First-principles data

## W2C in P-31m, trigonal, vacancy-assisted Mn migration, W-site substitutional–vacancy pair, vacancy also on the W site
optB86b-vdW on r2SCAN geometries results
magnetic moment of the manganese atom in the minimum-energy configuration: 2.20 μ_B